DFT results

Formula, System, Functional, Computed band gap [eV]
In₂CoNiSb₂, "film with its surfaces parallel to the (112̄0) planes, roughly 9 Å in thickness, a {110} face of the cubic parent, outermost cobalt substituted with silver", WC, 0.00